First-principles data

- tetragonal Ag1 In2 Sc3 (110) surface (space group P4/mmm), d_slab = 4.7 Å: HSE06 hybrid DFT calculated band gap 0.00 eV